Task: estimate the HSE06+BSE result for a two-dimensional (2D) nanosheet of Cu2CrSe4 (space group I-42m) (1 monolayer).
Answer: binding energy E_b of the lowest-energy direct exciton 0.769 eV and lowest dipole-allowed exciton energy 1.010 eV

Task: estimate the HSE06+BSE result for the (001) facet of SrPtH4 (space group Immm) (3.5 Å thick).
Answer: binding energy E_b of the lowest-energy direct exciton 1.236 eV and lowest dipole-allowed exciton energy 1.425 eV

Q: What does HSE06+BSE give for GaNbO4 (space group C2/m)?
A: The binding energy E_b of the lowest-energy direct exciton is 1.017 eV, the lowest dipole-allowed exciton energy is 4.781 eV and the n_BSE(589 nm) is 2.147.

Q: What does HSE06+BSE give for zircon-type YbAsO4?
A: The binding energy E_b of the lowest-energy direct exciton is 0.836 eV and the n_BSE(589 nm) is 1.924.